| compound | space group | system | functional | remark | result |
|---|---|---|---|---|---|
| GeBi2Se4 | R3m, no. 160 | - | r2SCAN+rVV10 | - | hole mass (harmonic mean over directions) 0.469 m_e |
| W2CoPt | I4/mmm, no. 139 | - | DFT-PBEsol | - | density of states within about 0.4 eV of the Fermi level 0.740 states/eV per atom |
| MoSTe | P-6m2, no. 187 | Br on the Te site, 1 out of 8 | DFT-r2SCAN | doubtful | net spin moment of the cell 0.397 μB; largest spin moment on one atom 0.088 μB |
| FrScSe2 | P6_3/mmc, no. 194 | - | N12-SX | - | computed band gap 2.26 eV |
| Ti3Cu2Al | P4/mmm, no. 123 | neutral Al vacancy, 24-atom host supercell, chemical potentials taken from the elemental phases | TM | doubtful: it includes the strain energy of another functional's geometry | formation energy 3.61 eV |
| Au3Cu8 | C2/m, no. 12 | - | DFT-PBEsol | - | formation energy -0.04 eV per atom |
| NbRu5Al4 | P4/mmm, no. 123 | - | r2SCAN+D3(BJ)-ATM | - | density of states within about 0.2 eV of the Fermi level 0.567 states/eV per atom |
| RbAmCO5 | P63/mmc | neutral O vacancy (4-fold site), 48-atom cell, from the pure elements | DFT-PBEsol | - | formation energy 3.05 eV |